Simulation summary

At the PBE+D3(BJ) level, Sn3GeSe8 (P2/m) (+1% uniaxial deformation along [100]) shows an atomic volume of 25 Å^3/atom.
According to rev-vdW-DF2, Pt4S3Se5 (P3m1) has a length of lattice vector a of 3.708 Å, a unit cell dimension c of 19.80 Å, a density of 8.956 g cm⁻³, an avg. NN distance r_NN of 2.481 Å, a smallest first-neighbour distance of selenium of 2.509 Å and a largest Se–ligand distance in the first coordination shell of 2.523 Å.
According to revPBE+D3(BJ), In2GaAlP4 (indium gallium aluminum phosphide) (Cm) (remark: doubtful: it includes the strain energy of another functional's geometry) has a ΔH_f of -0.2 eV atom⁻¹.
At the PET-OMAD-S (machine-learned potential) level, cubic perovskite SrNbO3 (Pm-3m) (-2% uniaxial strain along [001]) shows a strain energy of 5.624 meV/atom and a uniaxial stress σ (positive in tension) of -7.244 GPa.
At the PBE+D3(BJ) level, WMo3Se8 (tungsten molybdenum selenide) (Imm2) (remark: doubtful) shows an average electron effective mass of 0.51 m_e.
At the GGA-PBE level, Na2TaNbS6 (sodium tantalum niobium sulfide) (Fm-3m) shows a wavenumber of the lowest-lying optical phonon at the Brillouin zone centre (negative if imaginary) of -96.51 cm-1.
At the MACE-MPA-0 (machine-learned potential) level, Sr2FeTaO6 (P4/mmm) (+6.75% shear strain between [100] and [001]) shows a strain energy of 13.71 meV/atom and a τ of 5.046 GPa.
According to GGA-PBE, CoB (cobalt boride) (Pnma) (remark: doubtful) has a density of states N(E) averaged over approximately E_F ± 0.2 eV of 0.211 states/eV per atom.